crystal & symmetry & case & method & remark & result \\
\hline
clean Rh(111) & - & butanethiol adsorbed, 0.99 nm² cell & transition-state theory on optB88-vdW//r2SCAN+rVV10 & not checked against measurements; its electronic state is in doubt; r2SCAN+rVV10's magnetism here may be an artefact & Arrhenius activation energy of molecular desorption (250 °C) 1.55 eV; log10 of the rate constant of molecular desorption in s⁻¹ (150 °C) -0.4; log10 of the rate constant of molecular desorption in s⁻¹ (250 °C) 3.1; log10 of the rate constant of molecular desorption in s⁻¹ (350 °C) 5.5; log10 of the rate constant of molecular desorption in s⁻¹ (450 °C) 7.2 \\
amorphous InGaZnO4 (cooled at 3 K/ps) & - & In atom (bonded to 5 O; 3.98 Å from the defect) at an O vacancy holding one H (charge -1; as H on metal; the missing O was bonded to 2 In, 1 Ga and 1 Zn; nearest metals In at 1.3 Å, In at 2.1 Å, Ga at 2.3 Å, Zn at 2.7 Å and Ga at 3.4 Å) & HSE06 on r2SCAN geometries & such values missed their lab check, which had only other elements; a learned potential made the glass; metals trap two of the electrons, and in HSE06 such forms are almost never as stable as charge +1 & quadrupole coupling C_Q of ¹¹⁵In 382 MHz \\
amorphous HfO2/amorphous SiO2 heterostructure & - & Hf atom (bonded to 6 O at 1.92 to 2.28 Å; 2.9 Å from the defect's centre; 0.4 Å into the amorphous HfO2 from the interface) at interstitial H (charge +1; 2.1 Å into the amorphous SiO2 from the interface) in a stack & r2SCAN ΔSCF on HSE06 geometries & atoms' shifts narrowly missed their lab check; one small model of the interface; the frozen core made Hf's shifts 21% too large in test molecules & core-level Hf 4f binding-energy shift (relative to the same atom without the defect) 0.69 eV \\
AlCl3 adsorbed on bare α-Al2O3(0001) & - & coverage 0.73 per nm², intact & r2SCAN+rVV10 & - & net Bader charge on the adsorbate 0.03 e; vacuum level shift on adsorption 0.38 eV \\
layered hexagonal (held flat) AlN with Zn on 8.33% of the cation sites and Si on 8.33% of the cation sites & - & clamped to the wurtzite phase's (0001) plane at -1% biaxial strain, one quasi-random Al40Zn4Si4N48 cell & DFT (LDA) & not checked against measurements & energy relative to the wurtzite film 503.3 meV per formula unit \\
amorphous In-Ga-Zn oxide (In:Ga:Zn = 3:1:2) & - & O atom (bonded to 3 In at 2.08 to 2.18 Å), defect-free, quenched sample 2 & LAK on r2SCAN geometries & such values missed their lab check; a learned potential made the glass & quadrupole coupling C_Q of ¹⁷O 4.61 MHz \\
gaseous W(CO)3 & - & name: tricarbonyltungsten & binary-encounter-Bethe (BEB) theory on Hartree-Fock orbitals with an ωB97M-V threshold & not checked against measurements; Hartree-Fock's electronic state may differ from DFT's & total electron-impact ionization cross section at 8 eV 0.0268 Å²; total electron-impact ionization cross section at 10 eV 1.03 Å²; total electron-impact ionization cross section at 12 eV 2.09 Å²; total electron-impact ionization cross section at 15 eV 3.38 Å²; total electron-impact ionization cross section at 20 eV 5.80 Å²; total electron-impact ionization cross section at 30 eV 9.93 Å² \\
the aqueous cleavage of the Ge-Ge bond of Ge(OH)3-GeH3 (a cluster model of germanium) by HF2⁻ & - & 3 further explicit waters, etchant at 1 mol/L, associative path & PBE0-D3(BJ)/SMD//B3LYP-D4 & this method missed its lab check & Gibbs energy of the product complex relative to the separated reactants (25 °C) 9.6 kJ/mol \\
HF/AcOH-induced Si–O scission in Si(OH)2F-OSi(OH)3 (a cluster mimicking SiO2) in aqueous medium & - & 3 further explicit waters, etchant at 1 mol/L, its parts already together, an alternative to the lowest path found, associative path & ωB97M-V/SMD//B3LYP-D4 & this method missed its lab check & Gibbs energy barrier at 25 °C (largest rise from the reactants or any minimum reached first) 46.8 kJ/mol \\
MoO(OH)Br2* dissociation to MoOBr2* and OH* on the silicon-terminated hexagonal MoSi2(10-11) surface & - & - & r2SCAN+rVV10//rev-vdW-DF2 & the same calculation in rev-vdW-DF2 missed its lab check & activation barrier from the adsorbed reactant 0.53 eV \\
C & Fd-3m & interstitial Fe, charge +1, 1 unpaired electron & DFT-HSE06 & from a small supercell, whose images affect the defect strongly & distance from Fe to C (the 5th to 7th nearest C) 1.85 Å; stretching force constant between Fe and C (the 5th to 7th nearest C) 17.3 eV/Å²; distance from Fe to C (the 8th nearest C) 1.93 Å; stretching force constant between Fe and C (the 8th nearest C) 15.5 eV/Å²; distance from Fe to C (the 9th to 10th nearest C) 1.99 Å; stretching force constant between Fe and C (the 9th to 10th nearest C) 10.6 eV/Å² \\
zb-GaN:In with In on 33.3% of cation sites & - & stress-free, one quasi-random Ga32In16N48 cell & HSE06 on r2SCAN+rVV10 geometries & not checked against measurements & highest filled level relative to the wurtzite phase's (aligned at the anions) 0.01 eV; lowest empty level relative to the wurtzite phase's (aligned at the anions) -0.17 eV \\
amorphous In-Ga-Zn oxide (In:Ga:Zn = 1:1:2) & - & O atom (bonded to 1 In, 1 Ga and 1 Zn; 3.89 Å from the defect) at an O vacancy (charge +2; the missing O was bonded to 2 Ga and 1 Zn; nearest metals Ga at 2.1 Å, Zn at 2.4 Å, Zn at 3.1 Å, Ga at 3.2 Å and Zn at 3.5 Å) & DFT-r2SCAN & such values missed their lab check; a learned potential made the glass & quadrupole coupling C_Q of ¹⁷O 3.88 MHz; field-gradient asymmetry η 0.57 \\
hexagonal close-packed ruthenium & - & V(Ru)-mediated Ga(Ru) diffusion, path: the lowest for long-range travel & RPBE & - & migration barrier 2.02 eV \\
slab model of the orthorhombic Pca21 ZrO2 (011) surface (free-standing, 6 cation layers) & - & polar axis c, with 1 × (OH⁻ added on the positive face and H⁺ added on the negative face) per 38 Å² cell & r2SCAN+rVV10 & not checked against measurements & surface energy (mean of both faces, relative to the crystal and free H2O at 0 K) 1.34 J/m²; energy relative to the bulk monoclinic (P21/c) phase and free H2O at 0 K 562.9 meV per cation; energy of the crystal that it was cut from relative to the bulk monoclinic (P21/c) phase 34.8 meV per cation \\
amorphous SiO2 surface bearing 4.1 OH per square nanometer & - & etch step (*O)3Si(OH) + H2O(g) + H2O(g) → (*O)2Si(OH)2 + *OH + H2O(g) (H2O breaking the Si-O back bond, with a second H2O as the proton's relay), at the Si that starts bonded to O at 1.60, O at 1.63, O at 1.64 and O at 1.64 Å, whose 1.64 Å bond breaks, 1.45 nm² cell & r2SCAN+rVV10 & one patch of a glass that a learned potential made; one site of one small amorphous model; the surface is metastable, as it has a lower form & highest occupied level of the slab (after the step, with any gaseous product gone, relative to vacuum) -8.18 eV; lowest unoccupied level of the slab (after the step, with any gaseous product gone, relative to vacuum) -2.01 eV; change in the cell's outward dipole (after the step, with any gaseous product gone, from the surface before the step) -0.14 e Å \\